## In2AlAsSb2 (space group I-4m2), neutral In interstitial, 30-atom cell, from the pure elements
PBEsol results
formation energy: 1.7 eV

## tetragonal Bi2O2Te (space group I4/mmm, no. 139), substitutional N impurity at the Te site, 1 of 5 replaced
r2SCAN results
remark: doubtful: it includes the strain energy of another functional's geometry
substitution energy: 5.5 eV

## monoclinic ordered Sn0.6Si0.4 (space group Cm, no. 8), neutral Sn vacancy (site 1 of 6), in the silicon-rich limit, using a cell of 30 atoms
SevenNet-l3i5 (machine-learned potential) results
formation energy: 1.0 eV

## Ru3RhAl4 (space group I4/mmm), (100) surface, 8.4 Å film
r2SCAN results
mean distance to the nearest neighbour: 2.559 Å
distance between the film's outermost nuclei: 6.319 Å
shortest distance between two atoms: 2.547 Å

## rock-salt InAs (space group Fm-3m)
HSE06 results
remark: doubtful
density of states within about 0.4 eV of the Fermi level: 0.478 states/eV per atom

## A15 Fe (space group Pm-3n), (001) surface, 9.4 Å film
EAM (force field) results
surface energy: 2.2 J/m²
observed: Fe (Im-3m): mean surface energy 1.95 J/m² (in ultra high vacuum or helium)

## rhombohedral ordered Mg0.4Cd0.6Se0.6Te0.4 (space group R3m, no. 160), (11-20) surface, 4.4 Å thick film
HISS results
ionization energy: 6.6 eV

## SrTiO3 (space group R-3), (10-11) surface, 13.3 Å film
PBEsol results
calculated band gap: 3.7 eV
observed: bulk SrTiO3 (Pm-3m): band gap 3.2 eV (bulk)

## Cs2AgRhF6 (space group Fm-3m), (110) surface, 9.3 Å film
HSE12 results
ionization energy: 7.0 eV

## trigonal Sn3PtS6Se2 (space group P3m1, no. 156), substitutional Sb impurity at the Se site (next to 3 Pt), 1 of 6 replaced
optB86b-vdW results
remark: doubtful
net spin moment of the cell: 0.005 μB
largest spin moment on one atom: 0.001 μB

## rhombohedral Ga7Te10 (space group R32, no. 155), substitutional Au impurity at the Te site (site 2 of 5), 1 of 20 replaced
LDA results
calculated widest gap near the Fermi level: 0.660 eV
calculated gap between filled and empty levels: 0.000 eV

## tetragonal Hf12ZrAl3 (space group P4/mmm, no. 123), neutral Al on the Hf site (site 4 of 5), vs. pure elements, 32 atoms/cell
PBEsol results
formation energy: -0.6 eV